Calculated properties

Compound & Space group & System & Functional & Density of states within about 0.2 eV of the Fermi level [states/eV per atom] \\
\hline
IrPtGeSi & Pmn2₁ & (100) surface plane, 7.2 Å film & PBEsol & 0.506 \\
C11b tungsten silicide & - & (100) surface plane, 6.5 Å film & PBE & 0.709 \\
Cu3SbSe4 & I-42m & - & r2SCAN & 0.258 \\
hcp ruthenium metal & - & (0001) surface plane, 10.7 Å film & r2SCAN & 1.153 \\